First-principles data

compound  case  method  remark  result
gaseous Rh(C2H4)  name: (ethylene)rhodium  G0W0@ωB97X-D3(BJ)//ωB97X-D3(BJ)  not checked against measurements  IE of occupied level 13, numbered from the top with degenerate levels merged 15.5 eV; IE of occupied level 14, numbered from the top with degenerate levels merged 19.0 eV; IE of occupied level 15, numbered from the top with degenerate levels merged 23.6 eV
gaseous LaCp2  name: bis(cyclopentadienyl)lanthanum  G0W0@ωB97X-D3(BJ)//ωB97X-D3(BJ)  not checked against measurements  IE of occupied level 13, numbered from the top with degenerate levels merged 24.1 eV; IE of occupied level 14, numbered from the top with degenerate levels merged 24.4 eV; IE of occupied level 15, numbered from the top with degenerate levels merged 24.5 eV; IE of occupied level 16, numbered from the top with degenerate levels merged 26.4 eV; IE of occupied level 17, numbered from the top with degenerate levels merged 26.9 eV
gaseous ZrPhCl3  name: trichloro(phenyl)zirconium  G0W0@ωB97X-D3(BJ)//ωB97X-D3(BJ)  not checked against measurements  IE of occupied level 13, numbered from the top with degenerate levels merged 17.5 eV; IE of occupied level 14, numbered from the top with degenerate levels merged 19.5 eV; IE of occupied level 15, numbered from the top with degenerate levels merged 19.9 eV; IE of occupied level 16, numbered from the top with degenerate levels merged 23.7 eV; IE of occupied level 17, numbered from the top with degenerate levels merged 24.5 eV; IE of occupied level 18, numbered from the top with degenerate levels merged 26.6 eV
gaseous Si(OH)2(OEt)2  name: diethoxydihydroxysilane  G0W0@ωB97X-D3(BJ)//ωB97X-D3(BJ)  -  IE of occupied level 13, numbered from the top with degenerate levels merged 16.6 eV; IE of occupied level 14, numbered from the top with degenerate levels merged 17.1 eV; IE of occupied level 15, numbered from the top with degenerate levels merged 17.9 eV; IE of occupied level 16, numbered from the top with degenerate levels merged 19.0 eV
gaseous CH2FCH2  name: 2-fluoroethyl radical  G0W0@ωB97X-D3(BJ)//ωB97X-D3(BJ)  not checked against measurements  IE of occupied level 13, numbered from the top with degenerate levels merged 25.1 eV; IE of occupied level 14, numbered from the top with degenerate levels merged 37.3 eV
gaseous XeF3  name: xenon trifluoride  G0W0@ωB97X-D3(BJ)//ωB97X-D3(BJ)  not checked against measurements  IE of occupied level 13, numbered from the top with degenerate levels merged 34.6 eV; IE of occupied level 14, numbered from the top with degenerate levels merged 36.5 eV
gaseous Pt(OH)(hfac)  name: (hexafluoroacetylacetonato)(hydroxo)platinum  G0W0@ωB97X-D3(BJ)//ωB97X-D3(BJ)  not checked against measurements  IE of occupied level 13, numbered from the top with degenerate levels merged 16.4 eV; IE of occupied level 14, numbered from the top with degenerate levels merged 16.4 eV; IE of occupied level 15, numbered from the top with degenerate levels merged 16.7 eV; IE of occupied level 16, numbered from the top with degenerate levels merged 17.2 eV; IE of occupied level 17, numbered from the top with degenerate levels merged 17.2 eV; IE of occupied level 18, numbered from the top with degenerate levels merged 17.4 eV
gaseous Cr(acac)3  name: tris(acetylacetonato)chromium  G0W0@ωB97X-D3(BJ)//ωB97X-D3(BJ)  not checked against measurements  IE of occupied level 13, numbered from the top with degenerate levels merged 12.4 eV; IE of occupied level 14, numbered from the top with degenerate levels merged 12.7 eV; IE of occupied level 15, numbered from the top with degenerate levels merged 12.8 eV; IE of occupied level 16, numbered from the top with degenerate levels merged 12.8 eV; IE of occupied level 17, numbered from the top with degenerate levels merged 13.4 eV; IE of occupied level 18, numbered from the top with degenerate levels merged 13.6 eV
gaseous RhH(PF3)2  name: hydridobis(trifluorophosphine)rhodium  G0W0@ωB97X-D3(BJ)//ωB97X-D3(BJ)  not checked against measurements  IE of occupied level 13, numbered from the top with degenerate levels merged 22.6 eV; IE of occupied level 14, numbered from the top with degenerate levels merged 38.3 eV; IE of occupied level 15, numbered from the top with degenerate levels merged 39.8 eV
gaseous NbF5(thf)  name: pentafluoro(tetrahydrofuran)niobium  G0W0@ωB97X-D3(BJ)//ωB97X-D3(BJ)  not checked against measurements  IE of occupied level 13, numbered from the top with degenerate levels merged 16.4 eV; IE of occupied level 14, numbered from the top with degenerate levels merged 16.6 eV; IE of occupied level 15, numbered from the top with degenerate levels merged 16.8 eV; IE of occupied level 16, numbered from the top with degenerate levels merged 17.1 eV; IE of occupied level 17, numbered from the top with degenerate levels merged 18.3 eV; IE of occupied level 18, numbered from the top with degenerate levels merged 18.5 eV
gaseous Si(NHSiMe3)  name: (trimethylsilylamido)silicon  G0W0@ωB97X-D3(BJ)//ωB97X-D3(BJ)  not checked against measurements  IE of occupied level 13, numbered from the top with degenerate levels merged 16.6 eV; IE of occupied level 14, numbered from the top with degenerate levels merged 16.8 eV; IE of occupied level 15, numbered from the top with degenerate levels merged 22.2 eV; IE of occupied level 16, numbered from the top with degenerate levels merged 23.0 eV; IE of occupied level 17, numbered from the top with degenerate levels merged 26.1 eV
gaseous Y(EtCp)2  name: bis(ethylcyclopentadienyl)yttrium  G0W0@ωB97X-D3(BJ)//ωB97X-D3(BJ)  not checked against measurements  IE of occupied level 13, numbered from the top with degenerate levels merged 15.4 eV; IE of occupied level 14, numbered from the top with degenerate levels merged 16.6 eV; IE of occupied level 15, numbered from the top with degenerate levels merged 17.4 eV; IE of occupied level 16, numbered from the top with degenerate levels merged 17.8 eV; IE of occupied level 17, numbered from the top with degenerate levels merged 20.3 eV; IE of occupied level 18, numbered from the top with degenerate levels merged 22.1 eV
gaseous Cu(OH)(Me-amd)  name: (N,N'-dimethylacetamidinato)(hydroxo)copper  G0W0@ωB97X-D3(BJ)//ωB97X-D3(BJ)  not checked against measurements  IE of occupied level 13, numbered from the top with degenerate levels merged 11.9 eV; IE of occupied level 14, numbered from the top with degenerate levels merged 12.1 eV; IE of occupied level 15, numbered from the top with degenerate levels merged 12.3 eV; IE of occupied level 16, numbered from the top with degenerate levels merged 12.5 eV; IE of occupied level 17, numbered from the top with degenerate levels merged 12.5 eV; IE of occupied level 18, numbered from the top with degenerate levels merged 13.2 eV
gaseous Bi(NH2)2  name: diamidobismuth  G0W0@ωB97X-D3(BJ)//ωB97X-D3(BJ)  not checked against measurements  IE of occupied level 13, numbered from the top with degenerate levels merged 25.5 eV; IE of occupied level 14, numbered from the top with degenerate levels merged 26.0 eV
gaseous Mo(CO)(NO)  name: carbonyl(nitrosyl)molybdenum  G0W0@ωB97X-D3(BJ)//ωB97X-D3(BJ)  not checked against measurements; a ground state's spin is unsure  IE of occupied level 13, numbered from the top with degenerate levels merged 20.9 eV; IE of occupied level 14, numbered from the top with degenerate levels merged 33.4 eV; IE of occupied level 15, numbered from the top with degenerate levels merged 34.6 eV
gaseous Pt(OH)(acac)  name: (acetylacetonato)(hydroxo)platinum  G0W0@ωB97X-D3(BJ)//ωB97X-D3(BJ)  not checked against measurements  IE of occupied level 13, numbered from the top with degenerate levels merged 14.7 eV; IE of occupied level 14, numbered from the top with degenerate levels merged 15.1 eV; IE of occupied level 15, numbered from the top with degenerate levels merged 15.4 eV; IE of occupied level 16, numbered from the top with degenerate levels merged 15.5 eV; IE of occupied level 17, numbered from the top with degenerate levels merged 15.7 eV; IE of occupied level 18, numbered from the top with degenerate levels merged 16.8 eV